Calculated properties

According to r²SCAN, W_Ga with added H near the a-Al<sub>2</sub>O<sub>3</sub>/a-InGa<sub>3</sub>Zn<sub>2</sub>O<sub>8</sub> interface (at a depth of 6.4 Å in amorphous InGa<sub>3</sub>Zn<sub>2</sub>O<sub>8</sub> from interface 1) (remark: one site in one model; includes a wider rearrangement of the stack; an unsure charge correction; not checked against measurements) has an E<sub>b</sub> (positive if bound) vs. interstitial H 5.5 Å into amorphous InGa<sub>3</sub>Zn<sub>2</sub>O<sub>8</sub>, E<sub>F</sub> at the valence band maximum of amorphous InGa<sub>3</sub>Zn<sub>2</sub>O<sub>8</sub> of 0.23 eV, a binding energy relative to interstitial H 5.5 Å into amorphous InGa<sub>3</sub>Zn<sub>2</sub>O<sub>8</sub>, bound positive, midgap Fermi level of amorphous InGa<sub>3</sub>Zn<sub>2</sub>O<sub>8</sub> of 0.23 eV and a binding energy of H relative to interstitial H at 5.5 Å into the amorphous InGa<sub>3</sub>Zn<sub>2</sub>O<sub>8</sub>, positive for bound, E<sub>F</sub> at the a-InGa<sub>3</sub>Zn<sub>2</sub>O<sub>8</sub> CBM of 0.23 eV.